Simulation summary

C<sub>4</sub>H<sub>10</sub>S in P1; rVV10; D<sub>calc</sub>: 1.111 g cm⁻³; avg. NN distance r<sub>NN</sub>: 1.134 Å; d<sub>avg</sub> (S site to first-shell neighbours): 1.354 Å
Al<sub>3</sub>InBP<sub>5</sub> in R3m; r2SCAN meta-GGA; D<sub>calc</sub>: 3.036 g cm⁻³; avg. NN distance r<sub>NN</sub>: 2.273 Å; a-axis length: 3.809 Å; c: 47.21 Å; d<sub>avg</sub> (P site to first-shell neighbours): 2.344 Å
ZnCo<sub>2</sub>Lu<sub>3</sub> in P4/mmm; DFT (PBEsol); D<sub>calc</sub>: 11.05 g cm⁻³; avg. NN distance r<sub>NN</sub>: 2.803 Å; a-axis length: 3.243 Å; c: 10.12 Å; d<sub>avg</sub> (Lu site to first-shell neighbours): 2.999 Å
CuLi<sub>3</sub>Cl<sub>6</sub> in R3; HSE06 hybrid DFT; D<sub>calc</sub>: 2.573 g cm⁻³; avg. NN distance r<sub>NN</sub>: 2.393 Å; a-axis length: 6.239 Å; c: 17.06 Å; average nearest-neighbor distance at the 4-coordinate Cl site: 2.514 Å
Sn<sub>2</sub>GaFe<sub>5</sub> in P4/mmm; DFT (PBEsol); D<sub>calc</sub>: 9.117 g cm⁻³; avg. NN distance r<sub>NN</sub>: 2.550 Å; a-axis length: 6.095 Å; c: 5.750 Å; average nearest-neighbor distance at the 8-coordinate Sn site: 2.619 Å
RuN<sub>3</sub>O<sub>3</sub>Cl in P6<sub>3</sub>mc; HSE06+D3; D<sub>calc</sub>: 2.619 g cm⁻³; avg. NN distance r<sub>NN</sub>: 1.387 Å; a-axis length: 7.232 Å; c: 6.343 Å; d<sub>avg</sub> (Cl site to first-shell neighbours): 2.370 Å
ZnBeTe<sub>2</sub> in Pm, Pm-type order, 58% pairs of dissimilar atoms; DFT (PBEsol); D<sub>calc</sub>: 5.521 g cm⁻³; avg. NN distance r<sub>NN</sub>: 2.474 Å; a-axis length: 6.777 Å; b-axis lattice constant: 8.225 Å; c: 7.114 Å; angle between the a and c axes of the conventional cell: 90.00 degrees
CuCo<sub>2</sub>Si<sub>2</sub> in R3m; DFT (PBEsol); D<sub>calc</sub>: 7.275 g cm⁻³; avg. NN distance r<sub>NN</sub>: 2.304 Å; a-axis length: 3.812 Å; c: 12.93 Å; average nearest-neighbor distance at the 14-coordinate Cu site: 2.605 Å